r2SCAN+rVV10 predicts that C8H7N3S2 (#19) has a mean Bader charge (C) of 0.22 e, a mean Bader charge (H) of 0.30 e, a mean Bader charge (N) of -1.31 e and a mean Bader charge (S) of 0.01 e. r2SCAN+rVV10 predicts that ordered YTe0.5Se0.5 (#160) has a mean Bader charge (Y) of 1.61 e, a mean Bader charge (Te) of -1.44 e and a mean Bader charge (Se) of -1.78 e.